Y4SeS5 (space group Immm) by r2SCAN+rVV10 → minimum Y–S interatomic distance 2.68 Å, minimum Y–Se interatomic distance 2.82 Å
PtRh2Nb3 (space group P4/mmm) by r2SCAN → minimum Nb–Rh interatomic distance 2.78 Å, Pt–Pt nearest-neighbor distance 2.83 Å